Simulation summary

We ran MACE-MPA-0 (machine-learned potential) on Ga4AlP4As (Imm2) (-1.6% biaxial strain in the (010) plane) and found that its energy relative to the unstrained cell is 5.523 meV/atom and its mean in-plane stress, positive in tension is -2.608 GPa.
When zinc silicon arsenide (ZnSiAs2) (R3m) (under biaxial strain of +2% in the (11-20) plane) is calculated with DFT-r2SCAN, the volume is 22 Å³ per atom.